Relaxed structures from a DFT study of Mg at the Σ11 (332)[1-10] symmetric tilt grain boundary in fcc Al

They can include metastable forms and reference structures, such as a clean host or a free molecule. Learned potentials proposed many of the starting structures, and made any amorphous part.

A periodic cell (Al203Mg), relaxed in r2SCAN with the first 30 atoms held:
204
Lattice="8.4739 0 0 0 13.2488 0 0 0 29.6866" pbc="T T T"
Al 0.706 9.904 0.593
Al 3.531 9.904 0.593
Al 6.355 9.904 0.593
Al 2.118 12.326 0.633
Al 4.943 12.326 0.633
Al 7.768 12.326 0.633
Al 0.706 1.39 1.273
Al 3.531 1.39 1.273
Al 6.355 1.39 1.273
Al 2.118 3.898 1.685
Al 4.943 3.898 1.685
Al 7.768 3.898 1.685
Al 0.706 6.35 1.852
Al 3.531 6.35 1.852
Al 6.355 6.35 1.852
Al 0.706 12.974 27.834
Al 3.531 12.974 27.834
Al 6.355 12.974 27.834
Al 2.118 10.523 28.001
Al 4.943 10.523 28.001
Al 7.768 10.523 28.001
Al 0.706 8.014 28.413
Al 3.531 8.014 28.413
Al 6.355 8.014 28.413
Al 0.706 3.279 29.094
Al 3.531 3.279 29.094
Al 6.355 3.279 29.094
Al 2.118 5.701 29.053
Al 4.943 5.701 29.053
Al 7.768 5.701 29.053
Al 2.125 8.667 2.561
Al 4.95 8.667 2.56
Al 7.775 8.667 2.561
Al 0.713 11.177 2.964
Al 3.536 11.178 2.964
Al 6.361 11.178 2.964
Al 2.124 0.277 3.39
Al 4.948 0.279 3.389
Al 7.772 0.277 3.389
Al 0.718 2.691 3.802
Al 3.542 2.693 3.804
Al 6.367 2.693 3.804
Al 2.137 5.129 4.163
Al 4.962 5.127 4.165
Al 7.787 5.128 4.163
Al 0.722 7.487 4.643
Al 3.547 7.488 4.644
Al 6.371 7.488 4.645
Al 2.133 9.924 5.07
Al 4.957 9.925 5.068
Al 7.782 9.924 5.071
Al 0.724 12.332 5.535
Al 3.548 12.331 5.533
Al 6.373 12.331 5.533
Al 2.135 1.496 5.932
Al 4.961 1.496 5.932
Al 7.785 1.496 5.933
Al 0.727 3.898 6.34
Al 3.554 3.901 6.343
Al 6.377 3.9 6.343
Al 2.15 6.295 6.765
Al 4.971 6.293 6.769
Al 7.794 6.294 6.764
Al 0.735 8.714 7.184
Al 3.563 8.714 7.183
Al 6.383 8.714 7.183
Al 2.144 11.118 7.649
Al 4.97 11.117 7.643
Al 7.795 11.118 7.648
Al 0.733 0.283 8.074
Al 3.559 0.283 8.074
Al 6.382 0.283 8.074
Al 2.154 2.667 8.505
Al 4.976 2.673 8.507
Al 7.798 2.666 8.503
Al 0.743 5.066 8.894
Al 3.568 5.08 8.915
Al 6.391 5.08 8.915
Al 2.168 7.507 9.291
Al 4.981 7.501 9.303
Al 7.793 7.508 9.291
Al 0.746 9.908 9.766
Al 3.575 9.915 9.759
Al 6.394 9.915 9.76
Al 2.157 12.344 10.197
Al 4.982 12.34 10.194
Al 7.806 12.343 10.197
Al 0.744 1.443 10.691
Al 3.569 1.44 10.692
Al 6.391 1.441 10.691
Al 2.175 3.861 11.046
Al 4.985 3.88 11.048
Al 7.795 3.861 11.046
Mg 0.753 6.298 11.481
Al 3.599 6.303 11.469
Al 6.382 6.302 11.472
Al 2.187 8.695 11.871
Al 4.99 8.669 11.875
Al 7.795 8.695 11.873
Al 0.751 11.173 12.28
Al 3.578 11.173 12.282
Al 6.4 11.174 12.282
Al 2.171 0.228 13.016
Al 4.996 0.226 13.02
Al 7.821 0.225 13.02
Al 0.759 2.686 13.165
Al 3.587 2.677 13.172
Al 6.404 2.677 13.172
Al 2.195 5.177 13.628
Al 4.992 5.187 13.607
Al 7.79 5.178 13.63
Al 0.76 7.518 14.219
Al 3.587 7.52 14.204
Al 6.407 7.522 14.204
Al 2.172 9.937 14.254
Al 4.997 9.935 14.253
Al 7.82 9.937 14.255
Al 0.762 0.863 15.485
Al 3.587 0.863 15.489
Al 6.411 0.864 15.492
Al 2.172 3.268 15.452
Al 4.999 3.276 15.453
Al 7.823 3.268 15.453
Al 2.168 11.805 16.13
Al 4.994 11.803 16.133
Al 7.819 11.805 16.13
Al 0.76 9.3 16.531
Al 3.583 9.299 16.53
Al 6.409 9.3 16.53
Al 2.174 6.837 16.665
Al 4.997 6.839 16.669
Al 7.821 6.836 16.664
Al 0.754 4.527 17.41
Al 3.579 4.527 17.41
Al 6.403 4.527 17.411
Al 2.165 2.013 17.826
Al 4.99 2.015 17.824
Al 7.816 2.014 17.826
Al 0.753 12.914 18.245
Al 3.578 12.915 18.245
Al 6.403 12.915 18.246
Al 2.161 10.498 18.653
Al 4.985 10.498 18.654
Al 7.81 10.499 18.653
Al 0.743 8.061 19.001
Al 3.567 8.062 19.003
Al 6.391 8.062 19.003
Al 2.158 5.708 19.491
Al 4.982 5.707 19.491
Al 7.807 5.708 19.491
Al 0.746 3.272 19.926
Al 3.571 3.273 19.925
Al 6.396 3.272 19.926
Al 2.155 0.864 20.391
Al 4.979 0.865 20.39
Al 7.804 0.864 20.392
Al 0.743 11.697 20.782
Al 3.567 11.696 20.783
Al 6.392 11.697 20.783
Al 2.151 9.29 21.185
Al 4.976 9.29 21.186
Al 7.801 9.29 21.185
Al 0.733 6.901 21.614
Al 3.557 6.9 21.614
Al 6.382 6.9 21.614
Al 2.144 4.485 22.036
Al 4.969 4.485 22.036
Al 7.793 4.485 22.037
Al 0.734 2.081 22.502
Al 3.56 2.081 22.501
Al 6.383 2.081 22.5
Al 2.146 12.913 22.923
Al 4.97 12.914 22.922
Al 7.795 12.913 22.923
Al 0.727 10.521 23.346
Al 3.552 10.52 23.347
Al 6.376 10.52 23.347
Al 2.135 8.114 23.754
Al 4.96 8.115 23.754
Al 7.785 8.114 23.754
Al 0.723 5.7 24.15
Al 3.547 5.699 24.15
Al 6.373 5.699 24.15
Al 2.132 3.293 24.614
Al 4.956 3.293 24.613
Al 7.78 3.292 24.614
Al 0.722 0.858 25.044
Al 3.546 0.859 25.043
Al 6.371 0.859 25.043
Al 2.135 11.749 25.524
Al 4.961 11.749 25.523
Al 7.786 11.75 25.524
Al 0.717 9.315 25.883
Al 3.542 9.315 25.883
Al 6.367 9.315 25.884
Al 2.123 6.899 26.297
Al 4.948 6.899 26.297
Al 7.772 6.899 26.297
Al 0.712 4.55 26.721
Al 3.536 4.549 26.721
Al 6.361 4.55 26.721
Al 2.125 2.041 27.126
Al 4.95 2.041 27.126
Al 7.774 2.04 27.126

A periodic cell (Al203Mg), relaxed in r2SCAN with the first 30 atoms held:
204
Lattice="8.4739 0 0 0 13.2488 0 0 0 29.6866" pbc="T T T"
Al 0.706 9.904 0.593
Al 3.531 9.904 0.593
Al 6.355 9.904 0.593
Al 2.118 12.326 0.633
Al 4.943 12.326 0.633
Al 7.768 12.326 0.633
Al 0.706 1.39 1.273
Al 3.531 1.39 1.273
Al 6.355 1.39 1.273
Al 2.118 3.898 1.685
Al 4.943 3.898 1.685
Al 7.768 3.898 1.685
Al 0.706 6.35 1.852
Al 3.531 6.35 1.852
Al 6.355 6.35 1.852
Al 0.706 12.974 27.834
Al 3.531 12.974 27.834
Al 6.355 12.974 27.834
Al 2.118 10.523 28.001
Al 4.943 10.523 28.001
Al 7.768 10.523 28.001
Al 0.706 8.014 28.413
Al 3.531 8.014 28.413
Al 6.355 8.014 28.413
Al 0.706 3.279 29.094
Al 3.531 3.279 29.094
Al 6.355 3.279 29.094
Al 2.118 5.701 29.053
Al 4.943 5.701 29.053
Al 7.768 5.701 29.053
Al 2.126 8.664 2.561
Al 4.95 8.665 2.559
Al 7.775 8.666 2.559
Al 0.712 11.171 2.966
Al 3.538 11.172 2.966
Al 6.362 11.174 2.964
Al 2.123 0.27 3.387
Al 4.948 0.273 3.39
Al 7.773 0.273 3.388
Al 0.718 2.686 3.802
Al 3.542 2.687 3.802
Al 6.368 2.688 3.804
Al 2.137 5.124 4.163
Al 4.963 5.124 4.165
Al 7.786 5.124 4.164
Al 0.722 7.481 4.643
Al 3.548 7.481 4.642
Al 6.371 7.482 4.64
Al 2.133 9.916 5.072
Al 4.956 9.915 5.071
Al 7.781 9.916 5.071
Al 0.723 12.32 5.534
Al 3.547 12.321 5.534
Al 6.373 12.321 5.534
Al 2.134 1.484 5.928
Al 4.962 1.487 5.933
Al 7.783 1.486 5.933
Al 0.726 3.892 6.34
Al 3.555 3.893 6.34
Al 6.377 3.89 6.344
Al 2.148 6.29 6.766
Al 4.975 6.287 6.766
Al 7.795 6.288 6.766
Al 0.735 8.701 7.188
Al 3.56 8.7 7.187
Al 6.385 8.7 7.184
Al 2.144 11.104 7.648
Al 4.97 11.104 7.647
Al 7.794 11.104 7.647
Al 0.73 0.266 8.073
Al 3.559 0.267 8.074
Al 6.381 0.272 8.072
Al 2.151 2.649 8.488
Al 4.974 2.658 8.514
Al 7.8 2.659 8.514
Al 0.729 5.08 8.9
Al 3.58 5.079 8.899
Al 6.392 5.072 8.909
Al 2.155 7.485 9.309
Al 4.982 7.491 9.304
Al 7.803 7.49 9.304
Al 0.746 9.891 9.761
Al 3.57 9.892 9.761
Al 6.396 9.89 9.76
Al 2.157 12.318 10.194
Al 4.982 12.318 10.191
Al 7.804 12.319 10.191
Al 0.728 1.397 10.707
Al 3.58 1.397 10.705
Al 6.39 1.418 10.697
Mg 2.161 3.865 11.072
Al 5.009 3.868 11.056
Al 7.786 3.869 11.056
Al 0.744 6.314 11.469
Al 3.585 6.315 11.47
Al 6.401 6.295 11.463
Al 2.163 8.656 11.873
Al 4.989 8.651 11.877
Al 7.813 8.651 11.875
Al 0.75 11.147 12.271
Al 3.578 11.148 12.27
Al 6.401 11.149 12.271
Al 2.171 0.181 13.054
Al 4.998 0.185 13.052
Al 7.816 0.185 13.053
Al 0.735 2.63 13.203
Al 3.606 2.631 13.202
Al 6.408 2.649 13.185
Al 2.165 5.221 13.634
Al 4.988 5.185 13.579
Al 7.817 5.187 13.58
Al 0.751 7.519 14.207
Al 3.591 7.52 14.208
Al 6.408 7.505 14.209
Al 2.172 9.929 14.246
Al 4.997 9.929 14.248
Al 7.818 9.928 14.248
Al 0.759 0.884 15.513
Al 3.586 0.886 15.511
Al 6.411 0.887 15.512
Al 2.172 3.299 15.458
Al 5.001 3.308 15.455
Al 7.818 3.308 15.456
Al 2.168 11.817 16.111
Al 4.993 11.817 16.114
Al 7.818 11.816 16.116
Al 0.759 9.311 16.526
Al 3.583 9.31 16.526
Al 6.408 9.309 16.527
Al 2.171 6.853 16.675
Al 4.996 6.852 16.675
Al 7.819 6.853 16.675
Al 0.752 4.545 17.42
Al 3.577 4.544 17.421
Al 6.401 4.547 17.422
Al 2.165 2.032 17.828
Al 4.991 2.034 17.827
Al 7.815 2.033 17.828
Al 0.753 12.927 18.238
Al 3.578 12.926 18.237
Al 6.403 12.927 18.237
Al 2.16 10.513 18.646
Al 4.984 10.512 18.647
Al 7.809 10.513 18.647
Al 0.742 8.076 19.001
Al 3.566 8.075 19.002
Al 6.391 8.075 19.003
Al 2.156 5.722 19.498
Al 4.981 5.722 19.498
Al 7.806 5.722 19.499
Al 0.746 3.285 19.931
Al 3.571 3.284 19.93
Al 6.395 3.284 19.932
Al 2.154 0.872 20.388
Al 4.98 0.873 20.388
Al 7.804 0.873 20.387
Al 0.743 11.707 20.778
Al 3.568 11.707 20.778
Al 6.392 11.707 20.779
Al 2.151 9.301 21.182
Al 4.975 9.301 21.184
Al 7.801 9.301 21.184
Al 0.732 6.912 21.616
Al 3.557 6.912 21.616
Al 6.381 6.912 21.617
Al 2.143 4.495 22.04
Al 4.968 4.495 22.04
Al 7.793 4.494 22.04
Al 0.734 2.087 22.501
Al 3.559 2.087 22.502
Al 6.383 2.088 22.501
Al 2.146 12.919 22.919
Al 4.97 12.919 22.919
Al 7.795 12.92 22.92
Al 0.728 10.529 23.345
Al 3.551 10.528 23.345
Al 6.376 10.528 23.345
Al 2.135 8.124 23.755
Al 4.96 8.123 23.755
Al 7.784 8.123 23.755
Al 0.722 5.707 24.151
Al 3.547 5.708 24.151
Al 6.372 5.707 24.152
Al 2.131 3.299 24.614
Al 4.956 3.298 24.614
Al 7.78 3.299 24.614
Al 0.721 0.862 25.042
Al 3.547 0.863 25.041
Al 6.37 0.862 25.042
Al 2.137 11.752 25.523
Al 4.96 11.753 25.523
Al 7.786 11.754 25.523
Al 0.718 9.319 25.883
Al 3.541 9.319 25.884
Al 6.367 9.318 25.883
Al 2.123 6.904 26.296
Al 4.948 6.904 26.296
Al 7.773 6.903 26.297
Al 0.711 4.553 26.722
Al 3.537 4.552 26.721
Al 6.361 4.553 26.722
Al 2.125 2.042 27.125
Al 4.95 2.042 27.125
Al 7.774 2.042 27.125

A periodic cell (Al204), relaxed in r2SCAN with the first 30 atoms held:
204
Lattice="8.4739 0 0 0 13.2488 0 0 0 29.6866" pbc="T T T"
Al 0.706 9.904 0.593
Al 3.531 9.904 0.593
Al 6.355 9.904 0.593
Al 2.118 12.326 0.633
Al 4.943 12.326 0.633
Al 7.768 12.326 0.633
Al 0.706 1.39 1.273
Al 3.531 1.39 1.273
Al 6.355 1.39 1.273
Al 2.118 3.898 1.685
Al 4.943 3.898 1.685
Al 7.768 3.898 1.685
Al 0.706 6.35 1.852
Al 3.531 6.35 1.852
Al 6.355 6.35 1.852
Al 0.706 12.974 27.834
Al 3.531 12.974 27.834
Al 6.355 12.974 27.834
Al 2.118 10.523 28.001
Al 4.943 10.523 28.001
Al 7.768 10.523 28.001
Al 0.706 8.014 28.413
Al 3.531 8.014 28.413
Al 6.355 8.014 28.413
Al 0.706 3.279 29.094
Al 3.531 3.279 29.094
Al 6.355 3.279 29.094
Al 2.118 5.701 29.053
Al 4.943 5.701 29.053
Al 7.768 5.701 29.053
Al 2.125 8.667 2.563
Al 4.95 8.667 2.563
Al 7.775 8.667 2.563
Al 0.712 11.176 2.967
Al 3.536 11.176 2.967
Al 6.361 11.176 2.967
Al 2.123 0.277 3.391
Al 4.948 0.277 3.391
Al 7.772 0.277 3.391
Al 0.717 2.693 3.805
Al 3.542 2.693 3.805
Al 6.367 2.693 3.805
Al 2.136 5.128 4.165
Al 4.961 5.128 4.165
Al 7.785 5.128 4.165
Al 0.721 7.486 4.647
Al 3.546 7.486 4.647
Al 6.371 7.486 4.647
Al 2.131 9.921 5.076
Al 4.956 9.921 5.076
Al 7.781 9.921 5.076
Al 0.723 12.328 5.539
Al 3.547 12.328 5.539
Al 6.372 12.328 5.539
Al 2.135 1.495 5.934
Al 4.96 1.495 5.935
Al 7.784 1.495 5.935
Al 0.727 3.901 6.344
Al 3.551 3.901 6.344
Al 6.376 3.901 6.344
Al 2.146 6.294 6.77
Al 4.971 6.294 6.771
Al 7.795 6.294 6.771
Al 0.735 8.71 7.191
Al 3.559 8.71 7.191
Al 6.384 8.71 7.191
Al 2.143 11.115 7.654
Al 4.968 11.115 7.654
Al 7.793 11.115 7.654
Al 0.732 0.282 8.076
Al 3.557 0.282 8.076
Al 6.381 0.282 8.076
Al 2.151 2.673 8.505
Al 4.975 2.672 8.505
Al 7.8 2.672 8.505
Al 0.743 5.08 8.912
Al 3.567 5.08 8.912
Al 6.392 5.08 8.912
Al 2.155 7.495 9.306
Al 4.98 7.496 9.306
Al 7.804 7.496 9.306
Al 0.747 9.904 9.767
Al 3.571 9.904 9.766
Al 6.396 9.904 9.767
Al 2.157 12.339 10.199
Al 4.982 12.339 10.199
Al 7.806 12.339 10.199
Al 0.742 1.445 10.687
Al 3.567 1.445 10.687
Al 6.391 1.445 10.687
Al 2.16 3.883 11.041
Al 4.985 3.883 11.042
Al 7.809 3.883 11.042
Al 0.754 6.299 11.456
Al 3.579 6.299 11.456
Al 6.403 6.299 11.456
Al 2.166 8.651 11.873
Al 4.991 8.651 11.873
Al 7.816 8.651 11.873
Al 0.754 11.161 12.281
Al 3.578 11.161 12.281
Al 6.403 11.16 12.281
Al 2.172 0.222 13.017
Al 4.997 0.221 13.017
Al 7.822 0.221 13.018
Al 0.76 2.68 13.161
Al 3.585 2.679 13.161
Al 6.409 2.679 13.161
Al 2.169 5.186 13.575
Al 4.994 5.186 13.575
Al 7.818 5.186 13.575
Al 0.762 7.503 14.201
Al 3.587 7.503 14.201
Al 6.412 7.503 14.201
Al 2.174 9.92 14.247
Al 4.999 9.92 14.248
Al 7.824 9.92 14.248
Al 2.175 3.293 15.439
Al 4.999 3.293 15.439
Al 7.824 3.293 15.439
Al 0.763 0.877 15.486
Al 3.587 0.877 15.486
Al 6.412 0.877 15.485
Al 2.169 11.809 16.114
Al 4.994 11.81 16.114
Al 7.818 11.81 16.114
Al 0.761 9.303 16.525
Al 3.585 9.303 16.525
Al 6.41 9.303 16.525
Al 2.173 6.844 16.669
Al 4.997 6.845 16.669
Al 7.822 6.844 16.669
Al 0.754 4.534 17.406
Al 3.579 4.534 17.406
Al 6.403 4.534 17.406
Al 2.167 2.025 17.813
Al 4.992 2.025 17.814
Al 7.816 2.025 17.814
Al 0.755 12.922 18.232
Al 3.579 12.922 18.232
Al 6.404 12.922 18.233
Al 2.161 10.505 18.645
Al 4.985 10.506 18.645
Al 7.81 10.506 18.645
Al 0.742 8.068 18.999
Al 3.567 8.068 18.999
Al 6.392 8.067 18.998
Al 2.157 5.713 19.487
Al 4.982 5.713 19.487
Al 7.806 5.713 19.487
Al 0.747 3.278 19.92
Al 3.572 3.278 19.92
Al 6.396 3.278 19.92
Al 2.155 0.87 20.381
Al 4.98 0.87 20.381
Al 7.805 0.87 20.381
Al 0.743 11.703 20.775
Al 3.568 11.703 20.775
Al 6.393 11.703 20.775
Al 2.151 9.295 21.181
Al 4.976 9.295 21.181
Al 7.801 9.295 21.181
Al 0.732 6.905 21.61
Al 3.557 6.905 21.61
Al 6.382 6.905 21.61
Al 2.144 4.489 22.033
Al 4.968 4.489 22.032
Al 7.793 4.489 22.032
Al 0.735 2.085 22.496
Al 3.56 2.085 22.496
Al 6.384 2.085 22.496
Al 2.146 12.917 22.916
Al 4.971 12.917 22.916
Al 7.795 12.917 22.916
Al 0.727 10.524 23.342
Al 3.552 10.524 23.342
Al 6.376 10.524 23.342
Al 2.135 8.118 23.752
Al 4.96 8.119 23.752
Al 7.784 8.119 23.752
Al 0.723 5.703 24.148
Al 3.548 5.703 24.148
Al 6.372 5.703 24.147
Al 2.132 3.296 24.61
Al 4.956 3.296 24.61
Al 7.781 3.296 24.61
Al 0.722 0.861 25.039
Al 3.546 0.861 25.039
Al 6.371 0.861 25.039
Al 2.136 11.752 25.521
Al 4.961 11.752 25.521
Al 7.785 11.752 25.521
Al 0.718 9.316 25.882
Al 3.542 9.317 25.882
Al 6.367 9.317 25.882
Al 2.124 6.901 26.295
Al 4.948 6.901 26.295
Al 7.773 6.901 26.295
Al 0.712 4.551 26.72
Al 3.537 4.551 26.72
Al 6.361 4.551 26.72
Al 2.125 2.042 27.124
Al 4.95 2.042 27.123
Al 7.774 2.042 27.123

A slab (Al203Mg), relaxed in r2SCAN with the first 30 atoms held:
204
Lattice="8.4739 0 0 0 13.2488 0 0 0 41.64" pbc="T T F"
Al 0.709 12.989 18.956
Al 3.534 12.989 18.956
Al 6.359 12.989 18.956
Al 2.122 10.526 19.146
Al 4.946 10.526 19.146
Al 7.771 10.526 19.146
Al 0.709 8.009 19.577
Al 3.534 8.009 19.577
Al 6.359 8.009 19.577
Al 0.709 3.292 20.219
Al 3.534 3.292 20.219
Al 6.359 3.292 20.219
Al 2.122 5.7 20.193
Al 4.946 5.7 20.193
Al 7.771 5.7 20.193
Al 0.709 9.916 21.426
Al 3.534 9.916 21.426
Al 6.359 9.916 21.426
Al 2.122 12.325 21.452
Al 4.946 12.325 21.452
Al 7.771 12.325 21.452
Al 0.709 1.384 22.068
Al 3.534 1.384 22.068
Al 6.359 1.384 22.068
Al 2.122 3.902 22.499
Al 4.946 3.902 22.499
Al 7.771 3.902 22.499
Al 0.709 6.365 22.689
Al 3.534 6.365 22.689
Al 6.359 6.365 22.689
Al 2.153 3.141 6.397
Al 4.978 3.141 6.396
Al 7.802 3.141 6.396
Al 0.737 0.781 6.788
Al 3.561 0.781 6.789
Al 6.386 0.781 6.788
Al 2.143 11.675 7.183
Al 4.968 11.675 7.183
Al 7.792 11.675 7.182
Al 0.73 9.318 7.599
Al 3.555 9.318 7.599
Al 6.38 9.317 7.597
Al 2.146 6.954 8.012
Al 4.971 6.954 8.011
Al 7.795 6.954 8.011
Al 0.733 4.572 8.362
Al 3.558 4.572 8.362
Al 6.383 4.572 8.362
Al 2.141 2.102 8.921
Al 4.966 2.102 8.92
Al 7.791 2.102 8.92
Al 0.729 12.937 9.344
Al 3.554 12.937 9.344
Al 6.379 12.937 9.344
Al 2.139 10.535 9.757
Al 4.964 10.534 9.757
Al 7.788 10.535 9.756
Al 0.726 8.136 10.188
Al 3.552 8.136 10.189
Al 6.376 8.136 10.188
Al 2.14 5.721 10.578
Al 4.965 5.721 10.578
Al 7.789 5.721 10.578
Al 0.73 3.331 10.995
Al 3.555 3.331 10.995
Al 6.379 3.331 10.995
Al 2.144 0.908 11.48
Al 4.969 0.908 11.481
Al 7.793 0.908 11.481
Al 0.732 11.731 11.903
Al 3.556 11.731 11.904
Al 6.381 11.73 11.904
Al 2.139 9.327 12.332
Al 4.963 9.327 12.332
Al 7.787 9.327 12.332
Al 0.721 6.919 12.728
Al 3.545 6.919 12.728
Al 6.37 6.919 12.728
Al 2.131 4.513 13.15
Al 4.956 4.513 13.151
Al 7.781 4.513 13.15
Al 0.721 2.116 13.604
Al 3.546 2.116 13.604
Al 6.37 2.116 13.604
Al 2.135 12.949 14.026
Al 4.96 12.949 14.026
Al 7.784 12.948 14.026
Al 0.722 10.56 14.49
Al 3.546 10.56 14.49
Al 6.371 10.56 14.49
Al 2.13 8.135 14.886
Al 4.955 8.135 14.886
Al 7.78 8.136 14.886
Al 0.718 5.726 15.279
Al 3.542 5.726 15.28
Al 6.367 5.726 15.279
Al 2.128 3.314 15.732
Al 4.952 3.314 15.732
Al 7.777 3.314 15.732
Al 0.715 0.883 16.154
Al 3.539 0.883 16.154
Al 6.363 0.883 16.154
Al 2.129 11.775 16.661
Al 4.954 11.775 16.661
Al 7.778 11.775 16.661
Al 0.715 9.328 17.03
Al 3.54 9.328 17.029
Al 6.364 9.328 17.029
Al 2.124 6.915 17.438
Al 4.949 6.915 17.438
Al 7.774 6.915 17.438
Al 0.71 4.567 17.847
Al 3.535 4.567 17.847
Al 6.359 4.566 17.847
Al 2.125 2.054 18.243
Al 4.949 2.054 18.242
Al 7.774 2.054 18.242
Al 2.124 8.678 23.401
Al 4.948 8.679 23.402
Al 7.773 8.678 23.402
Al 0.709 11.191 23.799
Al 3.533 11.191 23.799
Al 6.357 11.19 23.799
Al 2.122 0.291 24.206
Al 4.947 0.292 24.207
Al 7.771 0.291 24.207
Al 0.711 2.704 24.616
Al 3.536 2.704 24.617
Al 6.36 2.705 24.616
Al 2.126 5.151 24.985
Al 4.95 5.152 24.984
Al 7.775 5.152 24.983
Al 0.712 7.509 25.492
Al 3.536 7.509 25.491
Al 6.361 7.509 25.492
Al 2.124 9.937 25.914
Al 4.948 9.939 25.913
Al 7.774 9.938 25.913
Al 0.714 12.351 26.365
Al 3.539 12.351 26.366
Al 6.364 12.352 26.364
Al 2.126 1.512 26.757
Al 4.95 1.513 26.759
Al 7.776 1.514 26.759
Al 0.716 3.938 27.156
Al 3.539 3.936 27.156
Al 6.364 3.936 27.155
Al 2.128 6.329 27.625
Al 4.953 6.326 27.622
Al 7.777 6.326 27.622
Al 0.717 8.742 28.046
Al 3.538 8.742 28.047
Al 6.364 8.743 28.044
Al 2.124 11.14 28.491
Al 4.95 11.138 28.493
Al 7.774 11.139 28.493
Al 0.714 0.297 28.915
Al 3.538 0.297 28.916
Al 6.364 0.296 28.913
Al 2.131 2.707 29.31
Al 4.956 2.704 29.313
Al 7.781 2.705 29.313
Al 0.723 5.11 29.746
Al 3.547 5.11 29.746
Al 6.372 5.105 29.742
Al 2.134 7.541 30.185
Al 4.956 7.535 30.169
Al 7.786 7.534 30.166
Al 0.724 9.957 30.65
Al 3.542 9.957 30.65
Al 6.37 9.956 30.652
Al 4.954 12.348 31.058
Al 7.782 12.347 31.059
Al 2.131 12.351 31.067
Al 0.716 1.513 31.459
Al 3.542 1.513 31.459
Al 6.367 1.51 31.454
Al 2.128 3.902 31.887
Al 4.952 3.911 31.891
Al 7.779 3.91 31.889
Al 0.722 6.312 32.302
Al 3.537 6.311 32.304
Al 6.367 6.312 32.295
Al 4.948 8.723 32.726
Al 7.783 8.723 32.726
Al 2.129 8.752 32.77
Al 0.714 11.19 33.277
Al 3.552 11.191 33.278
Al 6.369 11.189 33.258
Al 2.135 0.318 33.639
Al 4.963 0.328 33.626
Al 7.781 0.328 33.624
Al 0.719 2.685 34.045
Al 3.544 2.685 34.047
Al 6.368 2.692 34.048
Al 2.129 5.035 34.456
Al 4.949 5.047 34.463
Al 7.785 5.048 34.46
Al 6.37 7.389 34.83
Al 0.719 7.407 34.856
Al 3.547 7.405 34.861
Al 5.004 9.754 35.254
Al 7.738 9.755 35.252
Mg 2.134 9.9 35.523
